Simulation summary

Calculations on Ge–Ge bond breaking in Ge(GeH3)3–GeH3 by F⁻ accompanied by NH4⁺ in aqueous medium, a molecular model of germanium (microsolvated by 3 additional H2O, c(preassociated etchant) = 1 mol/L, direct path without an adduct) with ωB97M-V/C-PCM//B3LYP-D4 (remark: this method missed its lab check; ωB97M-V's barriers for Ge and SiGe are far above those from measured etch rates) yield a ΔG‡ at 25 °C (maximum rise in G from the reactants or any prior minimum) of 176.1 kJ mol⁻¹ and a log10 of the Eyring rate constant per bond (s⁻¹) at 25 °C and 1 M preassociated etchant of -18.1.
With HSE06 on r²SCAN geometries, we obtain for an H atom (of a hydroxyl; nearest O at 0.986 and 1.72 Å; its O has In at 2.17 Å (which has 6 O), In at 2.27 Å (5 O), Zn at 2.34 Å (5 O)) at interstitial H (charge -1; as a hydroxyl; nearest metals Ga at 2.4 Å, In at 2.6 Å, In at 2.7 Å, In at 2.7 Å and In at 3.2 Å) in amorphous mixed oxide of indium, gallium and zinc in the atomic proportions 10:1:1 (remark: such values missed their lab check, which had only other elements; a learned potential made the glass; metals trap two of the electrons, and in HSE06 such forms are almost never as stable as charge +1; includes a lasting rearrangement of the glass) a C_Q (e²qQ/h) of ²H of 0.223 MHz and an asymmetry parameter of the nuclear quadrupole interaction of 0.02.
With r²SCAN+rVV10, we obtain for a 6-atom niobium cluster supported on bare β-Si3N4(0001) (lowest total energy among the structures sampled, no cluster-surface reaction) (remark: this method missed its lab check; an atom lies within the surface; the surface is metastable, as it has a lower form) an E_form per atom (vs. bulk metal) of 0.37 eV, an average energy per atom needed to remove all atoms of the cluster from the surface to vacuum as free atoms of 6.39 eV, an E_4 + E_2 − EN (adsorbed clusters, N the total number of atoms) of -1.43 eV and an E_3 + E_3 − EN (adsorbed clusters, N the total number of atoms) of -0.71 eV.
With RPBE on r²SCAN geometries, we obtain for the Ni_{Nb} defect in hexagonal niobium nitride [P-6m2] (Δμi ≤ 0 and vacancy E_f ≥ 0 as the only bounds on the rich limits, no limits from other compounds) (remark: not checked against measurements) a heat of solution of bulk nickel at the Nb-rich limit of 3.21 eV and a heat of solution of bulk nickel at the N-rich limit of 1.30 eV.
Calculations on a single Mn adatom on TiN(111), with a full layer of NH in the places of the next N with RPBE (remark: the same calculation in r2SCAN+rVV10 missed its lab check on barriers; functionals disagree on its spin; an idealized termination) yield a ΔE_hop, easy direction of 0.594 eV.
With r2SCAN meta-GGA, we obtain for an O atom (bonded to 2 In and 2 Zn; 3.68 Å from the defect) at interstitial H (charge +1; as a hydroxyl; nearest metals Zn at 2.3 Å, Zn at 2.4 Å, In at 2.5 Å, Zn at 2.5 Å and Zn at 2.6 Å) in indium zinc oxide (amorphous, 1 In per 2 Zn) (remark: such values missed their lab check; a learned potential made the glass) a nuclear quadrupole coupling constant C_Q of ¹⁷O of 2.92 MHz and an asymmetry parameter of the nuclear quadrupole interaction of 0.65.
With HSE06 ΔSCF on r²SCAN+rVV10 geometries, we obtain for an N atom (in C2H6N; bonded to H and 2 C, and to Al of the surface) of reacted Sn(NMe2)4 (split into C4H12N2Sn (on Al and N), C2H6N (on Al and N) and C2H6N (on Al)) on bare AlN(10-10) (coverage 0.59 per nm²) (remark: not checked against measurements; other products may be lower) a N 1s core-level shift relative to N bonded to 2 C and Sn in gas-phase Sn(NMe2)4 of 1.92 eV.
Calculations on the B_{C}-H_{i} associate in cubic carbon [Fd-3m] (net spin moment: 0 μB for charge 0, 1 μB for charge -1) with HISS (remark: the pair isn't bound at some charges; other motions may carry the capture; one vibration describes it poorly; from an extrapolated curve; such barriers missed their lab check, and real ones can be far lower) yield a Marcus activation energy for hole capture by the defect in charge state -1 of 0.43 eV.
With RPBE, we obtain for a single adsorbed Co atom on Co(0001) surface-alloyed with Sb to 25% of the top layer (remark: the added element's arrangement is assumed) a nearest-neighbour distance to Co at the saddle point for the most facile hop of 2.17 Å, a hTS of the easiest hop (zero at the clean surface's outermost atom) of 0.97 Å, a Bader charge at the saddle point of the lowest-barrier hop of 0.13 e and a magnitude of the adatom's Hirshfeld spin moment at the transition state of the lowest-barrier hop of 1.86 μ_B.
Calculations on a V_O–2H complex near the a-Al2O3/β-Ga2O3(-201) interface (3.1 Å into the a-Al2O3 from interface 1) with HSE06 hybrid DFT (remark: one site in one model; a lower structure may be missing; the passivant doesn't stay bonded at the defect; its depth differs with its charge; not checked against measurements) yield a binding energy (positive if bound) relative to 2 separate atoms of interstitial H 5.3 Å into the amorphous Al2O3 (Fermi level at the VBM of β-Ga2O3) of -1.83 eV and a binding energy (positive if bound) relative to 2 separate atoms of interstitial H 5.3 Å into the amorphous Al2O3 (Fermi level at mid-gap of β-Ga2O3) of -1.83 eV.
Calculations on a primary O recoil in IGZO (layered, Ga/Zn ordering, b < a < c, PKA with 2 Ga and 2 Zn nearest neighbours, 182 atoms at 0 K, fired in the [0.73 1 0.09] direction, 38° from the closest bond, track passing 0.5 Å from the O atom 3.2 Å ahead, one simulation of a 15.7 eV kick) with r²SCAN molecular dynamics (remark: may be off, as a trajectory didn't conserve energy well) yield a primary knock-on atom (PKA) kinetic energy Ek at a simulation time of 313.27 fs of 0.01 eV and a primary knock-on atom (PKA) kinetic energy Ek at a simulation time of 470.76 fs of 0.14 eV.
With PBE0-D3(BJ) on r²SCAN+rVV10 geometries, we obtain for one Kr atom in SnO2 with an amorphous structure (remark: not checked against measurements; a learned potential made the glass) a binding energy at the deepest site in the host (free gas as zero, negative if bound, median across 5 cells) of 2.09 eV.
With PBE0-D3(BJ)//ωB97X-D3(BJ), we obtain for the gas-phase dissociative ionization e⁻ + TeMe(NiPr2) → Te(NiPr2) + CH3⁺ + 2 e⁻ (remark: not checked against measurements) a thermodynamic energy threshold E_thr at 0 K of 11.99 eV.
Calculations on the aqueous cleavage of the Hf-N bond of HfF3-NH2 (a cluster model of the oxidised surface of a nitride of Hf) by H3PO4 (3 further explicit waters, etchant at 1 mol/L, a path on which the metal first binds the new group) with ωB97M-V/SMD//B3LYP-D4 (remark: this method missed its lab check; includes the metal's uptake of water; the metal may hold too few waters) yield a Gibbs energy change ΔG for forming the prereaction complex from the separated reactants at 25 °C of -163.4 kJ mol⁻¹, a ΔG‡(TS1) vs. separated reactants (Hf–O formation, 25 °C) of -141.1 kJ mol⁻¹, a relative free energy of the pre-cleavage intermediate carrying a new non-aqua ligand on the metal (25 °C, sum of isolated reactants set to zero) of -193.4 kJ mol⁻¹, a Gibbs energy of the Hf–N cleavage transition state (TS2) at 25 °C measured from the reactants at infinite separation of -145.0 kJ mol⁻¹ and a free energy of the product complex with respect to the isolated reactants at 25 °C of -211.1 kJ mol⁻¹.
Calculations on the silyl-transfer reaction ReCl5 + Si2H6 → Re(SiH3)Cl4 + SiH3Cl in the gas phase with transition-state theory with Eckart tunneling on ωB97M-V//ωB97X-D3(BJ) (ωB97X-V for some structures) (remark: not checked against measurements; a lower saddle may exist; part of the path wasn't followed, so the barrier may be higher; strong spin-orbit coupling is left out) yield a log10 of the reaction efficiency k/k_coll at 100 °C in the high-pressure limit of -17.7, a log10 of the reaction efficiency k/k_coll at 200 °C in the high-pressure limit of -15.2, a log10 of the reaction efficiency k/k_coll at 300 °C in the high-pressure limit of -13.5 and a log10 of the reaction efficiency k/k_coll at 400 °C in the high-pressure limit of -12.3.
With PBEsol ΔSCF on r²SCAN geometries, we obtain for an O atom (bonded to 1 Mg at 1.92 Å, 1 Hf at 1.95 Å and 1 Ti at 1.96 Å; bonded to the added Mg; 2.0 Å into the monoclinic HfO2(010) from the electrode's outer plane) at Mg on Hf's site (3.2 Å into the monoclinic HfO2(010) from the electrode's outer plane) in a stack of monoclinic HfO2(010) slab contacted on both sides by TiN(001) (remark: atoms' shifts narrowly missed their lab check; one small model of the interface; the stack has a lower, rebuilt form; the shift's zero is unsure by a few tenths of an eV) an O 1s core-level binding-energy shift ΔEB from the mean peak position 3 to 5.5 Å from the metal in monoclinic HfO2(010) with the defect absent of -1.04 eV, an initial-state term of ΔEB(O 1s) relative to the mean EB at 3–5.5 Å from the metal in defect-free monoclinic HfO2(010) of -0.84 eV and a final-state relaxation contribution to the O 1s binding energy shift relative to the average for atoms 3 to 5.5 Å from the metal in pristine monoclinic HfO2(010) of -0.20 eV.
Calculations on cubic boron phosphide [F-43m] ([110] tensile deformation with full transverse and shear relaxation) with r2SCAN meta-GGA (remark: past the first instability in r2SCAN) yield a strain perpendicular to both the pulling direction and [001] at 22.5% axial extension of -0.2 %, a strain perpendicular to both the pulling direction and [001] at 25% axial extension of -0.2 %, a strain perpendicular to both the pulling direction and [001] at 27.5% axial extension of -0.3 %, a strain perpendicular to both the pulling direction and [001] at 30% axial extension of -0.3 % and a strain perpendicular to both the pulling direction and [001] at 32.5% axial extension of -0.4 %.
Calculations on cubic aluminum antimonide [F-43m] ([100] tensile deformation with full transverse and shear relaxation) with r2SCAN meta-GGA yield an Al-Sb bond length (most elongated bond of this type) under a tensile strain of 27.5% of 2.858 Å, an Al-Sb bond length (most elongated bond of this type) under a tensile strain of 30% of 2.876 Å, an Al-Sb bond length (most elongated bond of this type) under a tensile strain of 32.5% of 2.890 Å, an Al-Sb bond length (most elongated bond of this type) under a tensile strain of 33.8% of 2.899 Å and an Al-Sb bond length (most elongated bond of this type) under a tensile strain of 35% of 2.897 Å.
Calculations on SiHCl3* ⟶ SiCl3* + H* on a 15.8 nm⁻² Si-precovered, Si-terminated PtSi(011) surface (b < a < c) (supercell area of 1.58 nm²) with RPBE//rev-vdW-DF2 (remark: the saddle has no imaginary mode on a rigid slab; the search may have missed a lower arrangement of the layer; the reactant is unbound in this method, so this means little) yield an Ea from the adsorbed reactant of 1.07 eV.
Calculations on the hydrolysis of the Si–O bond of Si(OH)2F-OH in aqueous solution (+3 explicit H2O, pure H2O, associative) with ωB97M-V/C-PCM//B3LYP-D4 (remark: this method missed its lab check; in ωB97M-V/SMD it lies below a neighboring minimum, so is no barrier from that side) yield a Gibbs energy ΔG of transition state 3 (hydrogen transfer step) with respect to infinitely separated reactants at 25 °C of 46.6 kJ mol⁻¹.
With r2SCAN meta-GGA, we obtain for the O_{i} defect in trigonal divanadium nitride [P-31m] (H2O and H2 partial pressures of 1 bar each, compound formation neglected) (remark: not checked against measurements) a log10 of the oxygen solubility (atoms per host atom) at 400 °C of -2.1 and a log10 of the oxygen solubility (atoms per host atom) at 800 °C of -2.0.
With PBE0-D3(BJ)//ωB97X-D3(BJ), we obtain for the gas-phase oxidative addition Pt(CH3)2(CO)2 + H2O → PtH(CH3)2(OH)(CO)2 (remark: the same calculation in ωB97M-V missed its lab check on activation energies) a ΔH‡(298 K) relative to separated reactants on the singlet surface of 277.9 kJ mol⁻¹.
With r²SCAN ΔSCF, we obtain for a Zn atom (neighbours O at 1.88, 1.91, 2.03 and 2.13 Å; nearest metal Ga at 3.01 Å) in amorphous mixed oxide of indium, gallium and zinc in the atomic proportions 3:1:1 (quenched, defect-free, sample ID 8) (remark: not checked against measurements; a learned potential made the glass) a Zn 2p binding energy relative to the average for zinc in the defect-free film of 0.21 eV.
With DD-r²SCAN, we obtain for the Ba_{Hf}-Si_{Hf} associate in monoclinic hafnium oxide (energetically preferred configuration in each charge state) (remark: not checked against measurements) a lowest principal elastic dipole moment at charge -2 and EF = Ev (positive sign: defect expands the lattice) of 0.7 eV, an intermediate principal component of the defect elastic dipole in charge state -2, Fermi energy at the valence-band maximum, positive for a defect that expands the host of 12.7 eV and a P_max(q = -2, EF = E_VBM), largest eigenvalue of the elastic dipole tensor (positive = expansion) of 32.9 eV.
Calculations on the gas-phase ligand exchange Mo((CH3)3CN)2(N(CH3)2)2 + AlH3 → MoH((CH3)3CN)2(N(CH3)2) + AlH2(N(CH3)2) with transition-state theory with Eckart tunneling on PW6B95-D3(BJ)//ωB97X-D3(BJ) (ωB97X-V for some structures) (remark: not checked against measurements; in ωB97M-V at 300 °C it's limited by collisions, so only an upper bound; overstated, as the saddle lies below the reactants; the pair may be trapped as a complex) yield a log10(k∞/cm³ molecule⁻¹ s⁻¹) at 100 °C of -9.4, a log10(k∞/cm³ molecule⁻¹ s⁻¹) at 200 °C of -9.3, a log10(k∞/cm³ molecule⁻¹ s⁻¹) at 300 °C of -9.3 and a log10(k∞/cm³ molecule⁻¹ s⁻¹) at 400 °C of -9.2.
With r2SCAN meta-GGA, we obtain for the Si_Ru substitutional defect at the coincidence interface between RuAl(110) and O-terminated SiO2(0001) (α-quartz) (Γ = 1/1.26 atoms/nm², 10:6 interface supercell, twisted by 0°, SiO2 lattice strained 1.1% and -1%) (remark: this method missed its lab check; an idealized interface, with no sites tried inside the SiO2; the partner has distorted; may not be fully relaxed; the host has moments that may be an artifact; the interface was relaxed in a higher electronic state; the conductor would break within itself first; the fracture surfaces are metastable; the bare oxygen-rich face may have a lower form) a Rice-Wang embrittlement energy per solute atom, signed negative for embrittlers and positive for cohesion enhancers, solute ending up on the RuAl fracture surface of 0.10 eV and a segregation-induced change in W_sep per unit area (solute staying on the RuAl fracture surface) of 0.01 J m-2.
Calculations on the Ca_{Y}-V_{O} associate in cubic yttrium oxide (charge +1, on the Y site with 6 O at 2.28 Å, atom: Y with 5 O at 2.16 to 2.28 Å, 2.5 Å from the defect) with HSE06 ΔSCF on r²SCAN geometries (remark: such values missed their lab check, which had only other elements) yield an Y 3d binding energy shift with respect to the corresponding site in the pristine bulk of 0.50 eV and an Y 3d core-level binding energy shift relative to the average over Y sites in the perfect crystal of 0.48 eV.
With binary-encounter-Bethe (BEB) theory on G0W0 levels//ωB97X-D3(BJ), we obtain for gaseous NbBr4 (name: niobium tetrabromide) (remark: not checked against measurements) an ionization rate constant Kiz for Maxwellian electrons at Te = 2 eV of 7.7e-16 m³/s, an ionization rate constant Kiz for Maxwellian electrons at Te = 3 eV of 6.1e-15 m³/s, an ionization rate constant Kiz for Maxwellian electrons at Te = 5 eV of 3.7e-14 m³/s and an ionization rate constant Kiz for Maxwellian electrons at Te = 10 eV of 1.8e-13 m³/s.
With HSE06 hybrid DFT, we obtain for the Bi_{Si}-Cl_{i} associate in silicon (net spin moment: 1 μB for charge +1, 0 μB for charge 0) (remark: it has rearranged away from the named sites; one charge is never the lowest (negative U); the pair isn't bound at some charges; such barriers missed their lab check, and real ones can be far lower) an Eb (Marcus), electron capture, q = +1 of 0.59 eV and a Marcus activation energy for hole capture by the defect in charge state 0 of 0.20 eV.
With PBEsol on rescaled r²SCAN geometries, we obtain for an unsupported 1.18-nm-thick nanosheet with (111) faces, made of cubic molybdenum [Im-3m] (13 layers of atoms, upper face decorated with ordered nitrogen adatoms (5.8 nm⁻²), J ∥ [10-1], T = 300 K) (remark: not checked against measurements) a conductance per unit width in the ballistic limit of 7.13 G₀/nm, a ballistic conductance normalised to cross-sectional area of 0.471 ×10¹⁵ S/m², a conductance per unit cross section relative to bulk in the ballistic limit of 0.381, a fraction of bulk conductivity at the same constant scattering time of 0.113 and a ballistic conductance relative to the clean film along the same crystal direction of 0.925.
Calculations on H2O* → OH* + H* on Ru(10-15) with 1.2 2,3-dimethylbutadiene molecules per nm² preadsorbed (1.69 nm² cell, dmbd: 2,3-dimethylbutadiene) with RPBE//rev-vdW-DF2 (remark: not checked against measurements) yield a reaction energy at infinite separation of the adsorbed species of -0.91 eV.
Calculations on the Pt_{Al} defect in trigonal intermetallic Ni2Al3 [P-3m1] (most stable of the symmetry-inequivalent sites) with optB86b-vdW on r²SCAN geometries (remark: not checked against measurements) yield a defect formation energy of dissolved Pt, chemical potentials fixed by bulk Pt and bulk Al of 0.50 eV.